Calculated properties

crystal; case; functional; remark; C_Q (e²qQ/h) of ¹⁷O [MHz]; asymmetry parameter of the nuclear quadrupole interaction
amorphous In-Ga-Zn oxide (In:Ga:Zn = 1:4:1); "O atom (bonded to 1 In, 2 Ga and 1 Zn; 2.93 Å from the defect) at interstitial H (charge +1; as a hydroxyl; nearest metals Ga at 2.5 Å, Ga at 2.6 Å, Ga at 2.6 Å, Ga at 3.1 Å and Ga at 3.2 Å)"; r2SCAN meta-GGA; "such values missed their lab check; a learned potential made the glass"; 3.94; 0.74